First-principles data

transition-state theory on r2SCAN+rVV10 run on methylated amorphous SiO₂ as a model for SiOCH, with 2.8 Si–CH₃ nm⁻² and 1.4 OH nm⁻², reaction O-H* + AlMe3 → O-AlMe2* + CH4 (AlMe3 = trimethylaluminium), 1.45 nm² cell, gas at 10 Pa (remark: this method missed its lab check on sticking probabilities; one patch of a glass that a learned potential made; the slab may have a lower form) finished: Arrhenius Ea of the reaction from the adsorbed state at 250 °C = 0.31 eV, log₁₀ of the Arrhenius prefactor for the surface reaction starting from the adsorbed state, in s⁻¹, at 250 °C = 12.7, decadic logarithm of the rate coefficient in s⁻¹ for reaction out of the adsorbed state at 250 °C = 9.8, log10 of the rate constant of the reverse reaction in s⁻¹ at 250 °C = -4.2, log10 of the reactive sticking coefficient at 250 °C = -0.1
transition-state theory on r2SCAN+rVV10 run on amorphous Ta2O5 with 4.7 OH per nm², reaction [C6H5N]H* + Hf(NMe2)4 → [C6H5N]Hf(NMe2)3* + HNMe2 (Hf(NMe2)4 = tetrakis(dimethylamido)hafnium) at a full inhibitor layer of aniline (bound by aniline + OH* → C6H6N* + H2O; 3.9 per nm²), 1.27 nm² cell, gas at 10 Pa (remark: not checked against measurements; from a constrained structure, not a true saddle; one patch of a glass that a learned potential made; the slab has a lower form; with estimated vibrations) finished: Arrhenius Ea of the reaction from the adsorbed state at 250 °C = 1.47 eV, log₁₀ of the Arrhenius prefactor for the surface reaction starting from the adsorbed state, in s⁻¹, at 250 °C = 8.5, decadic logarithm of the rate coefficient in s⁻¹ for reaction out of the adsorbed state at 250 °C = -5.8, log10 of the reactive sticking coefficient at 250 °C = -18.7
transition-state theory on rev-vdW-DF2//r2SCAN+rVV10 run on H-terminated Si(100)-(2×1), one H per surface dimer atom, reaction Si-H* + RuCpEt(CO)2 → Si-RuEt(CO)2* + CpH (RuCpEt(CO)2 = dicarbonyl(cyclopentadienyl)(ethyl)ruthenium), 1.18 nm² cell, gas at 10 Pa (remark: this method missed its lab check on sticking probabilities) finished: Arrhenius Ea of the reaction from the adsorbed state at 250 °C = 1.70 eV, decadic logarithm of the rate coefficient in s⁻¹ for reaction out of the adsorbed state at 250 °C = -3.1, log10 of the rate constant of the reverse reaction in s⁻¹ at 250 °C = 7.3, log10 of the reactive sticking coefficient at 250 °C = -17.0
transition-state theory on optB88-vdW//r2SCAN+rVV10 run on amorphous Si₃N₄ with 4.3×10¹⁴ cm⁻² NH₂ and 4.3×10¹⁴ cm⁻² NH, reaction C3H7Cl2Si* + H2 → C3H8Cl2Si + H* at a full inhibitor layer of trichloro(propyl)silane (bound by Si(nPr)Cl3 + H* → SiC3H7Cl2* + HCl; 2.6 per nm²), 1.16 nm² cell, gas at 10 Pa (remark: r2SCAN+rVV10 missed its lab check on layers' densities and losses; a higher saddle may lie on the way; its edge-sharing tetrahedra may be unusually reactive; one patch of a glass that a learned potential made; the slab has a lower form) finished: Arrhenius Ea of the reaction from the adsorbed state at 250 °C = 2.08 eV, decadic logarithm of the rate coefficient in s⁻¹ for reaction out of the adsorbed state at 250 °C = -10.0, log10 of the rate constant of the reverse reaction in s⁻¹ at 250 °C = -1.0, log10 of the reactive sticking coefficient at 250 °C = -22.8